When the reaction Mo(C6H6)2* → Mo(cyclo[CCHCHCHCHCH])(C6H6)* + H* on Mo(321) precovered with 10.8 O per nm² (1.67 nm² of surface per periodic cell) is calculated with rev-vdW-DF2, the stretched C-H bond length in the TS geometry (bond breaking) is 1.57 Å, the TS imaginary mode frequency with a frozen slab (absolute value) is 970 1/cm, the q_ads(TS), net Bader charge is 0.22 e and the ZPE(TS) − ZPE(reactant state) is -0.15 eV.